compound & space group & system & method & result \\
\hline
triclinic disilver dimolybdate & - & +2% biaxial strain in the (100) plane, other dimensions held & r²SCAN & E(ε) − E(0) 4.508 meV/atom; mean in-plane stress σ$_{∥}$ (positive = tensile) 2.533 GPa \\
LaNiRhSn$_{2}$ & P4/nmm, tetragonal & -4.5% biaxial strain in the (001) plane & r²SCAN & E(ε) − E(0) 43.39 meV/atom; mean in-plane stress σ$_{∥}$ (positive = tensile) -7.134 GPa \\
Mg$_{6}$O$_{8}$Ti & Fm$\bar{3}$m, cubic & +2% uniaxial strain along [001] & rigid-ion Morse (force field) & E(ε) − E(0) 2.056 meV/atom; uniaxial stress σ (positive in tension) 3.104 GPa \\
MoSSe$_{2}$TeW & P3m1, trigonal & +2% biaxial strain in the (0001) plane & r2SCAN+D3(BJ) & E(ε) − E(0) 10.83 meV/atom; mean in-plane stress σ$_{∥}$ (positive = tensile) 4.082 GPa \\
Sb2Se2Te & R3m & +2.4% shear strain between [11-20] and [0001] & r2SCAN+D3(BJ) & E(ε) − E(0) 0.991 meV/atom; shear stress 0.456 GPa \\
C$_{4}$MoTi$_{2}$Zr$_{2}$ & Cm, monoclinic & -4.5% biaxial strain in the (001) plane & PET-MAD-S 1.6 (machine-learned potential) & E(ε) − E(0) 78.14 meV/atom; mean in-plane stress σ$_{∥}$ (positive = tensile) -24.44 GPa \\
cadmium metastannate & R$\bar{3}$c, rhombohedral & +2% biaxial strain in the (0001) plane & SevenNet-0+D3(BJ) (machine-learned potential) & E(ε) − E(0) 10.21 meV/atom; mean in-plane stress σ$_{∥}$ (positive = tensile) 6.424 GPa \\
ScBiO3 & Cc & +1.5% uniaxial strain along [001], other dimensions held & MACE-MPA-0+D3(BJ) (machine-learned potential) & E(ε) − E(0) 1.979 meV/atom; uniaxial stress σ (positive in tension) 3.034 GPa \\